Simulation summary

r2SCAN run on LaZn₁₃ (Fm3̄c), neutral Vac_Zn, 8b site (0, 0, 0), under Zn-rich conditions finished: formation energy E_f = -0.22 eV
r2SCAN with HSE06 band edges run on Ca₃Si₈P₁₄ (P2₁/c), S_P, lattice site 4e (0.41, 0.1, 0.29), growth environment where the defect forms most readily (remark: further charges may be stable) finished: formation energy at the VBM for charge state +1 = 1.03 eV, formation energy at the VBM for charge state 0 = 2.05 eV, formation energy at the VBM for charge state -1 = 3.02 eV
r2SCAN run on alpha-Cu₃(AsO₄)₂ (P2₁/c), neutral Vac_As, As-rich finished: defect formation energy (no ionic relaxation) = 11.17 eV, variation of the total magnetic moment = 1 Bohr magnetons
r2SCAN with HSE06 band edges run on ordered GaAs₀.₂₅P₀.₇₅ (P4̄3m), Mn_Ga finished: ε(-/0) − E_v = 0.37 eV, E_c − ε(-/0) = 1.57 eV
r2SCAN+rVV10 run on Ba4Ga4SnSe12 (P-421c), (100) surface, ending in Se over Ga and BaSe, from the bulk band edges finished: ionization potential (IP) = 5.40 eV
r2SCAN run on Sc₄Pd₂AuZn (0001) surface (R3̄m), Sc-terminated, with Pd beneath finished: vacuum work function = 2.76 eV
r2SCAN+U run on rhombohedral perovskite LaCrO₃ (112̄0) surface, terminated by 2 O, with O beneath finished: out-of-plane displacement of outer oxygen atoms (positive away from the slab centre) = -0.25 angstrom
r2SCAN run on LaZn₅ (101̄0) surface (P6/mmm), terminated by half a layer of Zn, with 2 Zn beneath finished: vacuum work function = 4.25 eV